Simulation summary

PBE+D3 predicts that a neutral S antisite on the Zn site (S_Zn) (next to 1 S and 3 Se) in ordered ZnS0.5Se0.5 (R3m) (vs. pure elements, 28 atoms/cell) (remark: doubtful: it includes the strain energy of another functional's geometry) has a ΔE_f of 3.37 eV.